First-principles data

## HZO (Pc), Ta at the Hf position, M_tot = 1 μ_B at q = 0, M_tot = 2 μ_B at q = -1
DD-r2SCAN results
remark: such values missed their lab check
vertical photoluminescence energy for electron capture at charge 0: 0.12 eV
Franck-Condon photoionization energy for electron release from charge -1: 1.81 eV

## beta-silicon nitride, Al–Si complex (Al_Si–Si_N), nitrogen site having 3 silicon neighbours, mean distance 1.74 Å, excess of spin-up over spin-down worth 1 μB at charge -1 and 0 μB at charge -2
HISS results
remark: one charge is never the lowest (negative U); the pair isn't bound at some charges; such values missed their lab check
vertical photoluminescence energy for electron capture at charge -1: 1.43 eV
Franck-Condon photoionization energy for electron release from charge -2: 3.60 eV
E_em^vert (h⁺ capture, initial q = -2): 3.02 eV
vertical optical ionization energy, hole to the valence band, initial charge state -1: 5.19 eV

## 4H-silicon carbide (P6₃mc), P–vacancy complex (P_Si–v_Si), Si h site and Si k site, spin polarization 2 μB at q=+1, 3 μB at q=0, metastable atomic arrangement at q=+1
HISS results
remark: the same atoms are lower as another defect; may be a broken-symmetry spin state; the spin is unsure; such values missed their lab check
vertical photoluminescence energy for electron capture at charge +1: 2.17 eV
Franck-Condon photoionization energy for electron release from charge 0: 2.89 eV
E_em^vert (h⁺ capture, initial q = 0): 0.80 eV
vertical optical ionization energy, hole to the valence band, initial charge state +1: 1.51 eV

## disilicon dinitride oxide (Cmc2₁), F at the O position, total spin moment of 1 μB in the 0 charge state and 0 μB in the -1 charge state, with a metastable structure in the 0 charge state
HISS results
remark: one charge is never the lowest (negative U); it has rearranged away from the named sites; such values missed their lab check
vertical photoluminescence energy for electron capture at charge 0: 0.37 eV
Franck-Condon photoionization energy for electron release from charge -1: 6.16 eV
E_em^vert (h⁺ capture, initial q = -1): 1.27 eV
vertical optical ionization energy, hole to the valence band, initial charge state 0: 7.06 eV

## α-alumina, Ni at the Al position, M_tot = 2 μ_B at q = -1, M_tot = 1 μ_B at q = -2
HISS results
remark: such values missed their lab check
vertical photoluminescence energy for electron capture at charge -1: 0.32 eV
Franck-Condon photoionization energy for electron release from charge -2: 3.43 eV
E_em^vert (h⁺ capture, initial q = -2): 6.01 eV
vertical optical ionization energy, hole to the valence band, initial charge state -1: 9.13 eV

## rutile germanium dioxide, N at the O position, M_tot = 1 μ_B at q = 0, M_tot = 0 μ_B at q = -1
HISS results
remark: such values missed their lab check
vertical photoluminescence energy for electron capture at charge 0: 0.79 eV
Franck-Condon photoionization energy for electron release from charge -1: 3.37 eV
E_em^vert (h⁺ capture, initial q = -1): 1.67 eV
vertical optical ionization energy, hole to the valence band, initial charge state 0: 4.25 eV

## zircon-type ZrSiO₄, missing Zr atom, M_tot = 1 μ_B at q = -3, M_tot = 0 μ_B at q = -4
HISS results
remark: one charge is never the lowest (negative U); such values missed their lab check
vertical photoluminescence energy for electron capture at charge -3: 3.21 eV
Franck-Condon photoionization energy for electron release from charge -4: 6.41 eV
E_em^vert (h⁺ capture, initial q = -4): 1.00 eV
vertical optical ionization energy, hole to the valence band, initial charge state -3: 4.21 eV

## carbon (Fd3̄m), Al–vacancy pair (Al_C–v_C), M_tot = 1 μ_B at q = 0, M_tot = 2 μ_B at q = -1
HSE06 hybrid DFT results
remark: such energies were too low in their lab check
vertical photoluminescence energy for electron capture at charge 0: 3.82 eV
Franck-Condon photoionization energy for electron release from charge -1: 4.08 eV
E_em^vert (h⁺ capture, initial q = -1): 1.21 eV
vertical optical ionization energy, hole to the valence band, initial charge state 0: 1.47 eV

## monoclinic ZrO2 (P21/c), Au on Zr's site, net spin 0 μB at charge -1 and 1 μB at charge -2
DD-r2SCAN results
remark: the host also self-traps holes; such values missed their lab check
E_em^vert (h⁺ capture, initial q = -2): 2.25 eV
vertical optical ionization energy, hole to the valence band, initial charge state -1: 4.99 eV

## hexagonal lanthanum oxide, vanadium at the La position, M_tot = 1 μ_B at q = +3, M_tot = 0 μ_B at q = +2
DD-r2SCAN results
remark: such values missed their lab check
vertical photoluminescence energy for electron capture at charge +3: 3.80 eV

## silicon-I, Ge–S complex (Ge_Si–S_Si), M_tot = 0 μ_B at q = +2, M_tot = 1 μ_B at q = +1
HSE06 hybrid DFT results
remark: such energies were too low in their lab check
vertical photoluminescence energy for electron capture at charge +2: 0.56 eV
Franck-Condon photoionization energy for electron release from charge +1: 0.78 eV
E_em^vert (h⁺ capture, initial q = +1): 0.36 eV
vertical optical ionization energy, hole to the valence band, initial charge state +2: 0.58 eV

## tetragonal strontium titanate (I4/mcm), Pt at the Ti position, M_tot = 1 μ_B at q = +1, M_tot = 0 μ_B at q = 0
HSE06 hybrid DFT results
remark: depends on the cell's size; may include a distortion of the host itself; such energies were too low in their lab check
vertical photoluminescence energy for electron capture at charge +1: 1.94 eV
vertical optical ionization energy, hole to the valence band, initial charge state +1: 1.41 eV

## monoclinic HfO2 (P21/c), vacancy of O next to interstitial H, on the O site with 4 Hf neighbours at a mean 2.20 Å, net spin 0 μB at charge -1 and 1 μB at charge -2
r2SCAN meta-GGA results
remark: the host also self-traps holes; such energies were too low in their lab check
E_em^vert (h⁺ capture, initial q = -2): 3.87 eV

## beta-Ga2O3 (C2/m), N on O's site next to a vacancy of Ga, on the Ga site with 4 O neighbours at a mean 1.84 Å and the O site with 3 Ga neighbours at a mean 1.87 Å, net spin 2 μB at charge 0 and 1 μB at charge -1
DD-r2SCAN results
remark: one charge is never the lowest (negative U); the host also self-traps holes; such values missed their lab check
E_em^vert (h⁺ capture, initial q = -1): 2.01 eV
vertical optical ionization energy, hole to the valence band, initial charge state 0: 5.47 eV

## rutile titanium dioxide, Au at the Ti position, M_tot = 0 μ_B at q = +1, M_tot = 1 μ_B at q = 0
DD-r2SCAN results
remark: one charge is never the lowest (negative U); depends on the cell's size; the host also self-traps holes; a lower state was found; such values missed their lab check
E_em^vert (h⁺ capture, initial q = 0): 0.74 eV
vertical optical ionization energy, hole to the valence band, initial charge state +1: 2.79 eV

## cubic Y2O3 (Ia-3), Ni on Y's site, on the Y site with 6 O neighbours at a mean 2.28 Å, net spin 0 μB at charge +1 and 1 μB at charge 0
DD-r2SCAN results
remark: the host also self-traps holes; such values missed their lab check
E_em^vert (h⁺ capture, initial q = 0): 0.41 eV
vertical optical ionization energy, hole to the valence band, initial charge state +1: 2.52 eV

## periclase (magnesium oxide), Au at the Mg position, M_tot = 1 μ_B at q = +2, M_tot = 2 μ_B at q = +1
DD-r2SCAN results
remark: the spin is unsure; a lower electronic state was found; such values missed their lab check
vertical photoluminescence energy for electron capture at charge +2: 4.72 eV
Franck-Condon photoionization energy for electron release from charge +1: 8.01 eV
E_em^vert (h⁺ capture, initial q = +1): 0.61 eV
vertical optical ionization energy, hole to the valence band, initial charge state +2: 3.90 eV

## zinc-blende GaP (F-43m), Os on Ga's site, net spin 2 μB at charge -1 and 3 μB at charge -2
HSE06 hybrid DFT results
remark: the spin is unsure; such energies were too low in their lab check
vertical photoluminescence energy for electron capture at charge -1: 0.14 eV
Franck-Condon photoionization energy for electron release from charge -2: 0.45 eV
E_em^vert (h⁺ capture, initial q = -2): 1.81 eV
vertical optical ionization energy, hole to the valence band, initial charge state -1: 2.12 eV

## rutile tin dioxide, Ag at the Sn position, M_tot = 0 μ_B at q = +1, M_tot = 1 μ_B at q = 0
HSE06 hybrid DFT results
remark: such energies were too low in their lab check
vertical photoluminescence energy for electron capture at charge +1: 1.10 eV
Franck-Condon photoionization energy for electron release from charge 0: 2.82 eV
vertical optical ionization energy, hole to the valence band, initial charge state +1: 1.77 eV

## zinc-blende indium phosphide, Rh at the In position, M_tot = 1 μ_B at q = +1, M_tot = 2 μ_B at q = 0
HSE06 hybrid DFT results
remark: the spin is unsure; such energies were too low in their lab check
vertical photoluminescence energy for electron capture at charge +1: 0.66 eV
Franck-Condon photoionization energy for electron release from charge 0: 1.03 eV
E_em^vert (h⁺ capture, initial q = 0): 0.32 eV
vertical optical ionization energy, hole to the valence band, initial charge state +1: 0.69 eV

## zinc-blende SiGe (F-43m), vacancy of Si next to interstitial H, an ordered alloy, net spin 1 μB at charge 0 and 2 μB at charge -1
HSE06 hybrid DFT results
remark: the spin is unsure; such energies were too low in their lab check
vertical photoluminescence energy for electron capture at charge 0: 0.48 eV
Franck-Condon photoionization energy for electron release from charge -1: 0.79 eV
E_em^vert (h⁺ capture, initial q = -1): 0.31 eV
vertical optical ionization energy, hole to the valence band, initial charge state 0: 0.61 eV

## alpha-quartz SiO2 (P3221), F on O's site next to Hf on Si's site, net spin 1 μB at charge 0 and 0 μB at charge -1, in a metastable form at charge -1
DD-r2SCAN results
remark: it has rearranged away from the named sites; one charge is never the lowest (negative U); such values missed their lab check
vertical photoluminescence energy for electron capture at charge 0: 1.98 eV
Franck-Condon photoionization energy for electron release from charge -1: 6.14 eV
E_em^vert (h⁺ capture, initial q = -1): 4.44 eV
vertical optical ionization energy, hole to the valence band, initial charge state 0: 8.60 eV

## wurtzite GaN (P63mc), Li on Ga's site next to interstitial F, net spin 0 μB at charge +1 and 1 μB at charge 0
HISS results
remark: the same atoms are lower as another defect; the spin is unsure; may be a broken-symmetry spin state; such values missed their lab check
vertical photoluminescence energy for electron capture at charge +1: 2.28 eV
vertical optical ionization energy, hole to the valence band, initial charge state +1: 1.78 eV

## wurtzite aluminum nitride (P6₃mc), O in an interstitial position, total spin moment of 1 μB in the -1 charge state and 0 μB in the -2 charge state, with a metastable structure in the -2 charge state
HISS results
remark: one charge is never the lowest (negative U); such values missed their lab check
vertical photoluminescence energy for electron capture at charge -1: 1.18 eV
Franck-Condon photoionization energy for electron release from charge -2: 4.84 eV
E_em^vert (h⁺ capture, initial q = -2): 1.78 eV
vertical optical ionization energy, hole to the valence band, initial charge state -1: 5.44 eV